Computed values

Within PBE0, GeSiN2O (Cm) is found to have a computed minimum direct energy gap of 6.350 eV.
Within DFT (LDA), ScSnTe (P4/nmm) (+0.5% biaxial strain in the (001) plane) is found to have a lowest zone-center optical phonon frequency (negative if imaginary) of 41.42 1/cm.
Within rev-vdW-DF2, Al3BAs4 (R3m) is found to have a computed minimum direct energy gap of 0.404 eV.
BaAgGe3 (I4mm) was studied in MS1, where its atomic volume equals 22.8 Å^3/atom.
MnWV₄ (#216) was studied in DFT-r2SCAN, where its atomic volume equals 13.9 Å^3/atom.
BaSrLa₄Mg₂O₁₀ (#97) was studied in r2SCAN+D3(BJ)-ATM, where its computed band gap Eg equals 4.02 eV.
Sc₂ZrN₃ (#71) (-0.5% uniaxial strain along [010]) was studied in DFT-r2SCAN, where its computed band gap Eg equals 0.00 eV.
Within DFT-r2SCAN, Mg2TeSe (P4/mmm) is found to have a density of 4.502 g cm⁻³, a mean nearest-neighbour distance of 2.859 Å, an average distance from Se to its 6 nearest neighbors of 2.866 Å and an average distance from Te to its 6 nearest neighbors of 2.866 Å.
HfPdZn₂ (#123) was studied in DFT-PBEsol, where its lowest zone-center optical phonon frequency (negative if imaginary) equals 83.07 1/cm.
Within MACE-MPA-0 (machine-learned potential), Sc2ZrZn3 (P4/mmm) is found to have an atomic volume of 18.5 Å^3/atom.
Within PET-OMat-S (machine-learned potential), K₂Be₂PAs (#187) is found to have a second-order elastic constant C44 of 17.59 GPa, a Poisson's ratio (Voigt–Reuss–Hill average) of 0.206, a longitudinal wave speed cL in a polycrystal of 5.677 km/s, a transverse elastic wave velocity in the polycrystal of 3.453 km/s and a ΘD (elastic) of 404.9 K.
Within DD-RSH-CAM, NaYSeTe (#160) is found to have a computed minimum direct energy gap of 3.263 eV.
Au₃Ag₂Sn (#155) was studied in TM, where its average DOS within approximately ±0.2 eV of the Fermi level equals 0.237 states/eV per atom.
alpha-titanium (#194) (+1.5% shear strain between [11-20] and [1-100]) was studied in PET-OMat-S (machine-learned potential), where its elastic strain energy equals 0.972 meV/atom and its shearing stress equals 1.050 GPa.
Within rVV10, Hf₂GeS₄Se₂ (#8) (on the lattice of Hf2ZrS4Se2) (remark: without LO-TO splitting) is found to have a highest phonon wavenumber at q = 0 (without LO–TO splitting) of 337 1/cm.
Cu₂CdGeSeTe₃ (#8) (+1.5% biaxial strain in the (001) plane) was studied in SG4, where its average DOS within approximately ±0.2 eV of the Fermi level equals 0.047 states/eV per atom, its elastic strain energy equals 2.027 meV/atom and its avg. in-plane stress (+ = tension) equals 0.838 GPa.
Mg₃CdSe₄ (#115) was studied in DFT-HSE06 (remark: without LO-TO splitting), where its highest phonon wavenumber at q = 0 (without LO–TO splitting) equals 324 1/cm.
Rb₂HfIBr₅ (#107) (+0.75% shear strain between [110] and [001]) was studied in DFT-HSE06, where its computed band gap Eg equals 3.79 eV.
Within DFT-PBEsol, MnNi₂Ga (#123) is found to have an atomic volume of 11.7 Å^3/atom.
YSAt (#11) was studied in DFT-PBEsol, where its computed band gap Eg equals 2.27 eV.
TaRuPtPd (#47) was studied in DFT-r2SCAN, where its atomic volume equals 15.0 Å^3/atom.
Within DFT-PBEsol, Ga₅AlN₆ (#25) is found to have a lowest zone-center optical phonon frequency (negative if imaginary) of 105.3 1/cm, a mean high-frequency relative permittivity of 5.705 and a direction-averaged n(0) of 2.388.
Within DD-RSH-CAM, RbTaSI₄ (#5) is found to have a computed band gap Eg of 2.59 eV.
Within DFT-HSE06, AgCu (#194) (on the lattice of SnCu) (remark: without LO-TO splitting) is found to have a highest phonon wavenumber at q = 0 (without LO–TO splitting) of 202 1/cm.